{"formula": "orthorhombic Ni5Si2", "sg": "Cccm", "case": "neutral Si vacancy defect (VSi), 28-atom host supercell", "xc": "HSE06", "DOS within ~0.4 eV of EF [states/eV per atom]": 0.415}
{"formula": "monoclinic La6NO5", "sg": "C2/m", "case": "Sr dopant on a La site (SrLa) (site 1 of 2), 1/18 substitution", "xc": "r²SCAN", "DOS within ~0.4 eV of EF [states/eV per atom]": 0.401}
{"formula": "monoclinic Ca3Sc2HfAs6", "sg": "C2/m", "case": "neutral Hf antisite on the As site (HfAs) (site 2 of 2), 36-atom host supercell", "xc": "PBEsol", "DOS within ~0.4 eV of EF [states/eV per atom]": 0.286}
{"formula": "α′-Ag3In", "sg": "Pm-3m", "case": "Ga dopant on an In site (GaIn), 1/8 substitution", "xc": "BEEF-vdW", "remark": "doubtful", "DOS within ~0.4 eV of EF [states/eV per atom]": 0.359}